Calculated properties

Calculations on monoclinic Mn$_{3}$P$_{2}$O$_{8}$ [P2$_{1}$/c] with r²SCAN+U yield a free energy of adsorbed OH of 1.00 eV, an overpotential of oxygen evolution of 0.38 V, a free energy of the step from OH to O of 1.20 eV and a distance from 1.6 eV of the free energy of the step from OH to O of 0.40 eV.
Calculations on cubic HgTe [F-43m] with r²SCANh yield a magnetic moment of 0.0 μB/atom.